Calculated properties

[r²SCAN] CuGaGeS4 (space group I-4, No. 82): strongest IR peak position = 342 1/cm, absolute infrared intensity of the most intense band = 724 km/mol, infrared intensity sum = 1822 km/mol, maximum polar LO phonon wavenumber = 407 1/cm